Simulation summary

- triclinic Ga6P2AsSb3 (space group P1, triclinic), neutral Ga self-interstitial (Ga_i), 24-atom cell, chemical potentials of the pure elements: PBEsol (remark: doubtful) formation energy E_f 1.37 eV
- tetragonal BaAu2O2 (space group I41/amd, tetragonal), neutral O self-interstitial (O_i), 30-atom cell, chemical potentials of the pure elements: r2SCAN formation energy E_f 0.24 eV
- tetragonal K2NaSbO4 (space group I-4, tetragonal), neutral Sb-site vacancy (VSb), 32-atom cell, chemical potentials of the pure elements: HSE06 (remark: doubtful: it includes the strain energy of another functional's geometry) formation energy E_f 12.29 eV
- tetragonal Pb7S5Se2 (space group I4/mmm, tetragonal), neutral S-on-Se antisite (SSe), 28-atom cell, chemical potentials of the pure elements: MS-PBEl (remark: doubtful: it includes the strain energy of another functional's geometry) formation energy E_f 0.05 eV
- monoclinic Na2ScCrO4 (space group P2/m, monoclinic), neutral O-site vacancy (VO) (3-fold site), 32-atom cell, chemical potentials of the pure elements: r2SCAN formation energy E_f 6.08 eV
- trigonal Ti2Mo2S7Te (space group P3m1, trigonal), neutral Te-on-S antisite (TeS) (site 6 of 7), 36-atom cell, chemical potentials of the pure elements: MACE-MPA-0 (machine-learned potential) (remark: doubtful: it includes the strain energy of another functional's geometry) formation energy E_f 1.20 eV
- rhombohedral TiSn3S8 (space group R-3m, rhombohedral), neutral Sn self-interstitial (Sn_i), 24-atom cell, chemical potentials of the pure elements: optB88-vdW (remark: doubtful: it includes the strain energy of another functional's geometry) formation energy E_f -0.67 eV
- orthorhombic YIrZn (space group Cmcm, orthorhombic), neutral Zn-on-Ir antisite (ZnIr), 36-atom cell, chemical potentials of the pure elements: PBEsol formation energy E_f 0.71 eV
- TiCl3 (space group C2/c), neutral Cl vacancy (site 3 of 3), 32-atom cell, Ti-rich: r2SCAN+D3(BJ) formation energy E_f 0.68 eV
- Mg14ZrNi (space group P-6m2), neutral Mg vacancy (next to 12 Mg), 32-atom cell, from the pure elements: PBEsol formation energy E_f 0.79 eV
- trigonal CaAu6Ga2 (space group P-31m, trigonal), neutral Ga self-interstitial (Ga_i), 27-atom cell, chemical potentials of the pure elements: PBEsol formation energy E_f -0.08 eV
- monoclinic Sn2Pt2S5Se3 (space group Pm, monoclinic), neutral S-site vacancy (VS) (site 5 of 5), 24-atom cell, chemical potentials of the pure elements: rVV10 formation energy E_f 1.98 eV